Computed values

HSE06 on r2SCAN geometries predicts that H interstitial at the interstitial-type Frank partial dislocation in C (carbon) (space group Fd-3m, no. 227) (Burgers vector 1/3⟨111⟩, line along ⟨110⟩, fault plane (111), core structure: 5/7 ring, with every atom fourfold, one defect per 10.1 Å of line) (remark: not checked against measurements) has a stable q (core site, E_F − E_V = E_g/2) of 0.00 e, a lowest-formation-energy charge state in the bulk crystal, E_F at midgap of 0.00 e, a +1/0 charge-state transition energy at the dislocation core, referenced to the bulk valence band edge of 0.63 eV, a 0/-1 charge-state transition energy at the dislocation core, referenced to the bulk valence band edge of 3.06 eV, a Fermi level above the bulk VBM at which the defect in the bulk changes between charge states +1 and 0 of 1.55 eV and a Fermi level above the bulk VBM at which the defect in the bulk changes between charge states 0 and -1 of 3.97 eV.